Computed values

Ga2 Mo1 (No. 70) / r²SCAN+rVV10 / net spin moment 0.00 Bohr magnetons per atom
half-Heusler ScPtBi / r²SCAN / net spin moment 0.00 Bohr magnetons per atom
Li5NbO5 (C2/m) / r²SCAN / net spin moment 0.00 Bohr magnetons per atom
antiperovskite Co3InN / r²SCAN / net spin moment 0.66 Bohr magnetons per atom
Sc2GeTe4 (R-3m) / r²SCAN+rVV10 / net spin moment 0.00 Bohr magnetons per atom
Li1 S1 Tl1 (No. 129) / r²SCAN / net spin moment 0.00 Bohr magnetons per atom
K3FeO3 (C2/m) / r²SCAN+U / net spin moment 0.00 Bohr magnetons per atom
Ge1 I3 La3 (No. 214) / r²SCAN+rVV10 / net spin moment 0.00 Bohr magnetons per atom